DFT results

When an isolated sheet of Pt3S2Se4 in #12 (1 layer) is calculated with PBE0, the E_vac − E_VBM is 6.70 eV. We ran DFT-r2SCAN on PdSeS(010) surface in #29 (5.9 Å film) and found that its E_vac − E_VBM is 5.48 eV. When a sheet of InGaSe2 in P63mc (1 layer) is calculated with PBE+D3(BJ) (remark: doubtful), the E_vac − E_VBM is 6.05 eV. When an isolated sheet of 2H-WTe2 in #194 (4 layers) is calculated with DFT-PBE, the E_vac − E_VBM is 3.91 eV. When the (11-20) surface of hexagonal Y2O2S in P-3m1 (5.6 Å film) is calculated with HSE06@PBE, the E_vac − E_VBM is 4.99 eV. When the (010) surface of α-HGaO2 in Pnma (4.5 Å film) is calculated with DFT-PBEsol, the E_vac − E_VBM is 8.44 eV. We ran PW91 on Hg3SeTe2(11-20) surface in #156 (9.0 Å film) and found that its E_vac − E_VBM is 5.02 eV. When SnSiC2(11-20) surface in #186 (6.7 Å film) is calculated with PBE0@PBE, the E_vac − E_VBM is 5.75 eV. We ran HSEsol on the (0001) surface of ilmenite-type ZnTiO3 in R-3 (9.2 Å film) and found that its E_vac − E_VBM is 7.46 eV. When an isolated sheet of tetragonal BiOI in #129 (2 layers) is calculated with PBE+D3(BJ), the E_vac − E_VBM is 6.28 eV. We ran DFT-r2SCAN on beta-Ge3N4(0001) surface (6.2 Å film) and found that its E_vac − E_VBM is 6.44 eV. We ran LDA+SOC on an isolated sheet of SnGeS2Se2 in #6 (2 layers) (remark: doubtful) and found that its E_vac − E_VBM is 6.27 eV. When the (100) surface of AlPS4 in I-4 (8.3 Å film) is calculated with DFT-PBEsol, the E_vac − E_VBM is 6.43 eV. When an isolated sheet of BiSbSTe2 in #160 (2 layers) is calculated with PBE+D3(BJ) (remark: doubtful), the E_vac − E_VBM is 4.34 eV. We ran DFT-PBEsol on the (11-20) surface of Cs4RhCuC4 in P-3m1 (5.6 Å film) and found that its E_vac − E_VBM is 1.39 eV. We ran DFT-HSE06 on GeSi2(100) surface in #12 (17.5 Å film, hydrogen-capped) and found that its E_vac − E_VBM is 4.93 eV. We ran DFT (LDA) on a sheet of PbSn2O3 in P21/m (2 layers) and found that its E_vac − E_VBM is 4.17 eV. As measured, KF (Fm-3m) has an ionisation energy of 10.44 eV (photoelectric threshold). When a (001)-oriented surface of carobbiite (KF) (13.6 Å film) is calculated with DFT-PBE, the E_vac − E_VBM is 5.98 eV. When Na3Cl2Br(110) surface in #139 (11.4 Å film) is calculated with r2SCAN+D3(BJ), the E_vac − E_VBM is 6.84 eV. We ran DFT-PBE on Ga3AsSb2(11-20) surface in #156 (6.4 Å film) and found that its E_vac − E_VBM is 4.75 eV. When an isolated sheet of HfZrSe4 in #12 (2 layers) is calculated with DFT-HSE06, the E_vac − E_VBM is 5.94 eV. When YSc2N3(110) surface in #139 (6.9 Å film) is calculated with AM05, the E_vac − E_VBM is 2.85 eV. When monoclinic NaOH(010) surface (5.1 Å film) is calculated with r2SCAN+D3(BJ), the E_vac − E_VBM is 4.44 eV. We ran DFT-PBE on TiS(11-20) surface in #187 (6.5 Å film) and found that its E_vac − E_VBM is 3.82 eV. We ran DFT (LDA) on an isolated sheet of Al2TeSe in #160 (1 layer) (remark: doubtful) and found that its E_vac − E_VBM is 5.40 eV. When an isolated sheet of InGaSeTe in #156 (1 layer) is calculated with DFT-r2SCAN (remark: doubtful), the E_vac − E_VBM is 6.17 eV. We ran HSE06@PBE on an isolated sheet of ZrS2 and found that its E_vac − E_VBM is 7.02 eV. When the (100) surface of BaBiO2Cl in Cmcm (5.8 Å film) is calculated with DFT-PBE, the E_vac − E_VBM is 6.20 eV. When the (010) surface of Li2PdO2 in Immm (3.8 Å film) is calculated with HSE06@PBE, the E_vac − E_VBM is 5.16 eV. We ran DFT-PBE on a sheet of Si3AsP2 and found that its E_vac − E_VBM is 5.67 eV. We ran DFT-PBEsol on the (111) surface of Li2O in Fm-3m (16.0 Å film) and found that its E_vac − E_VBM is 3.98 eV. When Pb2SSe(110) surface in #123 (6.0 Å film) is calculated with DFT-r2SCAN, the E_vac − E_VBM is 4.49 eV.